PdGeBi (100) [C2/m] (t$_{film}$ = 8.8 Å) was studied in DFT-r2SCAN, where its vacuum work function equals 4.3 eV.

PtCaSiGe$_{2}$ (100) [I4mm] (t$_{film}$ = 13.1 Å) was studied in r2SCAN+SOC, where its vacuum work function equals 4.2 eV.